Simulation summary

Q: What does GGA-PBEsol give for a (001)-oriented surface of tantalum diarsenide [C2/m] (film 6.7 angstroms in thickness)?
A: The work function is 4.98 eV.

Task: estimate the r²SCAN result for a (11-20)-oriented surface of CoFe [P-6m2] (film 8.7 angstroms in thickness).
Answer: work function 4.09 eV

Task: estimate the r2SCAN+rVV10 result for a (010)-oriented surface of vanadium-gallium [Cmmm] (film 4.2 angstroms in thickness).
Answer: work function 4.63 eV

Q: What does GGA-PBEsol give for a (001)-oriented surface of FeSi-type ZrSb (film 11.2 angstroms in thickness)?
A: The work function is 4.02 eV.

Task: estimate the GGA-PBE result for a (110)-oriented surface of full-Heusler LiPd2Ge (film 6.4 angstroms in thickness).
Answer: work function 3.80 eV

Task: estimate the GGA-PBEsol result for a (001)-oriented surface of MnP-type nickel germanide (film 8.6 angstroms in thickness).
Answer: work function 4.56 eV

Task: estimate the GGA-PBE result for a (110)-oriented surface of KTl2Bi [Fm-3m] (film 8.6 angstroms in thickness).
Answer: work function 3.00 eV

Task: estimate the GGA-PBEsol result for a (010)-oriented surface of Nb2AsP [Imm2] (film 5.1 angstroms in thickness).
Answer: work function 4.46 eV

Task: estimate the vdW-DF-C09 result for a (110)-oriented surface of Hf3TiC2N2 [P4mm] (film 9.1 angstroms in thickness).
Answer: work function 3.05 eV

Task: estimate the r²SCAN result for a (101)-oriented surface of Sr-122 [I4/mmm] (film 7.5 angstroms in thickness) (remark: doubtful).
Answer: work function 3.49 eV

Task: estimate the GGA-PBEsol result for a (11-20)-oriented surface of MnCo [P-6m2] (film 6.1 angstroms in thickness) (remark: doubtful).
Answer: work function 4.52 eV

Task: estimate the GGA-PBE result for a (10-10)-oriented surface of CoZn [P6/mmm] (film 15.5 angstroms in thickness).
Answer: work function 4.55 eV